DFT-LDA run on CaMgAg2Au3 (No. 5) (remark: doubtful: it includes the strain energy of another functional's geometry) finished: CaMgAg5–CaMgAu5 mixing energy (I-4m2 endmembers as reference) = -42.43 meV atom⁻¹